Computed values

Calculations on Sn substituting for Si in Hf2CSi (Imm2) (12.5% Sn) with DFT (PBEsol) yield an electronic DOS in a window of about ±0.4 eV centered on the Fermi energy of 0.618 states/eV per atom.

With MACE-MPA-0 (machine-learned potential), we obtain for a neutral Al-site vacancy in wurtzite AlN (36-site supercell, μ_Al at the Al-rich limit) a formation enthalpy of 8.4 eV.

Calculations on an atomically thin sheet of GeP (C2/m) (1L) with PBE+D3(BJ) yield a hole effective mass (harmonic mean over directions) of 0.430 m₀.

Calculations on Cu4OSe(110) (P-43m) (d_slab = 13.2 Å) with HSE06 hybrid DFT yield a theoretical E_g (direct) of 1.475 eV.

Calculations on ScAlBr2Cl4 (P-1) with DFT (PBE) yield a volume per atom of 25 Å³/atom.

With DFT (PBE), we obtain for K3Ag6NbP2S12 (I222) a volume per atom of 24 Å³/atom.

Calculations on ordered Ta0.5Nb0.5As0.5P0.5(010) (Imm2) (d_slab = 3.4 Å) with rev-vdW-DF2 (remark: doubtful: it includes the strain energy of another functional's geometry) yield a surface formation energy of 2.0 J/m2.

Calculations on a Eu dopant on a Lu site (site 2 of 2) in Lu2NbVO8 (I-4) (substituted fraction x = 1/4) with DFT (PBEsol) yield an a-axis length of 5.082 Å.

With DFT (PBEsol), we obtain for Te3Se (Im-3m) (remark: doubtful: the cell and its end members may not have kept one structure) a ΔE_mix vs. Pm-3m Te and Pm-3m Se of 13.59 meV atom⁻¹.

Calculations on ordered In0.5Al0.5ScO3 (R3) with DFT (PBE) yield a m_e* of 0.48 m₀.

Calculations on PtNiGeSi(100) (Pmn21) (d_slab = 10.7 Å) with DFT (PBE) yield a total DOS at the Fermi energy of 0.324 states/eV per atom.

Calculations on Ge on a lattice site in diamond (C) (substituted fraction x = 1/54) with PET-OMat-S (machine-learned potential) yield a substitution energy of 6.7 eV.

With DFT (PBEsol), we obtain for SnPt3S3Se3Te2 (Pm) (remark: doubtful: the cell and its end members may not have kept one structure) an energy of mixing ΔE_mix (reference states: Pt4S3Se3Te2 and Sn4S3Se3Te2, both in space group Pm) of 15.31 meV atom⁻¹.

With SevenNet-0 (machine-learned potential), we obtain for Zn2SiO4 (Pbam) a Voigt–Reuss–Hill shear modulus of 53.33 GPa and an E_VRH of 143.3 GPa.

With MACE-MPA-0 (machine-learned potential), we obtain for a neutral V vacancy (site 1 of 2) in VN (P63/mmc) (32-atom cell, N-rich) a formation enthalpy of 0.4 eV.

Calculations on luzonite-type In0.25Ga0.75P (P-43m) with DFT (PBEsol) yield a m_e* of 0.12 m₀.

With DFT-LDA, we obtain for the (0001) surface of 4H-Ag (P63/mmc) (7.0 Å film) (remark: doubtful: it includes the strain energy of another functional's geometry) a surface formation energy of 1.2 J/m2. Experimentally, Ag (Fm-3m) has a mean surface energy of 1.14 J/m².

With rev-vdW-DF2, we obtain for TaTi(110) (Pm-3m) (d_slab = 11.6 Å) an electronic DOS in a window of about ±0.2 eV centered on the Fermi energy of 1.821 states/eV per atom.

Calculations on ordered Sn1.5Ge1.5N4 (R3) with PBE0@PBE yield a theoretical widest DOS gap near the Fermi level E_F of 2.521 eV and a theoretical gap between the highest occupied and lowest unoccupied levels of 2.521 eV.

Calculations on neutral antisite Cu on the In sublattice in α-CuInSe2 (32-atom cell, μ_i = μ_i(pure element)) with DFT (PBEsol) yield a formation enthalpy of 1.1 eV.

With DFT (PBE), we obtain for TaFe (Pm-3m) an electronic DOS in a window of about ±0.4 eV centered on the Fermi energy of 0.807 states/eV per atom, a spin polarization near the Fermi level of 58.19 %, a largest on-site spin moment of 1.167 Bohr magnetons, a polarization-averaged intraband plasma energy of 5.620 eV, a mean ρ_0 × λ over crystal directions of 7.786 10⁻¹⁶ Ω m² and a ΔE_mix vs. Im-3m Ta and Im-3m Fe of -176.1 meV atom⁻¹.

Calculations on Sc4In2O9 (Cm) with HSE03 yield a theoretical E_g of 4.2 eV.

With MS2, we obtain for GeSi8C3 (P3m1) an electronic DOS in a window of about ±0.4 eV centered on the Fermi energy of 0.189 states/eV per atom.

Calculations on MgBeO2(11-20) (P3m1) (d_slab = 10.5 Å) with DFT (PBE) yield an ionisation energy of 5.2 eV.

Calculations on ordered Zr0.5Ti0.5GeSi(110) (F222) (d_slab = 4.3 Å) with DFT (PBEsol) yield a work function Φ of 4.3 eV.

Calculations on a (001)-cut slab of KI (around 10 Å in thickness) with HSE06 hybrid DFT yield a theoretical E_g (direct) of 5.013 eV.

Calculations on ordered Ba4BiAs0.5P0.5 (Amm2) with MACE-MPA-0 (machine-learned potential) (remark: doubtful: the cell and its end members may not have kept one structure) yield an energy of mixing ΔE_mix (reference states: Ba4BiAs and Ba4BiP, both in space group Cmcm) of -0.804 meV atom⁻¹.

With r2SCAN meta-GGA, we obtain for NbFeSb half-Heusler a volume per atom of 17 Å³/atom.

Calculations on a (001)-cut slab of CuAuSn (~13 Å thick ({001} of the parent tetragonal lattice)) with DFT (PBEsol) yield a work function Φ of 4.6 eV.

Calculations on an O dopant on a N site (site 5 of 6) in HfZr3Ti2N6 (Amm2) (8.33% O-doped) with r2SCAN meta-GGA yield an electronic DOS in a window of about ±0.4 eV centered on the Fermi energy of 0.363 states/eV per atom.

With DFT (PBEsol), we obtain for an atomically thin sheet of NiCrO4 an a-axis length of 2.827 Å, a lattice parameter b of 4.890 Å, an average nearest-neighbor distance ⟨d_NN⟩ of 1.879 Å, an out-of-plane distance between the outermost atoms of 1.887 Å and an avg. distance from Ni to its 6 NNs of 1.878 Å.

With r2SCAN meta-GGA, we obtain for an Ir dopant on a Cu site (next to 8 Cu and 4 Ni) in CoNiCu2 (P4mm) (-3.6% biaxial strain in the (001) plane, 1/18 doping) (remark: doubtful: it includes the strain energy of another functional's geometry) a substitution energy of 0.5 eV.